Simulation summary

At the r2SCAN level, Ca2HfTiO6 [R3] shows a net moment of 0.00 μB/atom.

At the r2SCAN level, NaLi3SiO4 [I41/a] shows a net moment of 0.00 μB/atom.

At the PBEsol level, KNaMgGeO4 [I-4] shows a net moment of 0.00 μB/atom.

According to r²SCAN+rVV10, half-Heusler TiRuSb has a net moment of 0.28 μB/atom.

At the r2SCAN level, CuAuBi2 [P-3m1] shows a net moment of 0.00 μB/atom.

At the r²SCAN+rVV10 level, K2BeZnAs2 [Pmmn] shows a net moment of 0.00 μB/atom.

At the r2SCAN level, Rb2NaAs [P63/mmc] shows a net moment of 0.00 μB/atom.

According to r2SCAN, Au2Be2Si [I4/mmm] has a net moment of 0.00 μB/atom.

At the r2SCAN level, Y3Co6Sn5 [Immm] shows a net moment of 0.00 μB/atom.

According to r²SCAN+rVV10, KHgBi [P4/nmm] has a net moment of 0.00 μB/atom.

According to r²SCAN+rVV10, Hf4TiN5 [R-3m] has a net moment of 0.00 μB/atom.

At the r2SCAN level, Zr6PdPb2 [P-62m] shows a net moment of 0.00 μB/atom.

According to r2SCAN, Li2MgGa [Fm-3m] has a net moment of 0.00 μB/atom.

According to r2SCAN, LiPdCdIn [F-43m] has a net moment of 0.00 μB/atom.

At the r²SCAN+rVV10 level, K2Cd3Br8 [R-3m] shows a net moment of 0.00 μB/atom.

According to r²SCAN+rVV10, NiTa2S5 [Cmcm] has a net moment of 0.00 μB/atom.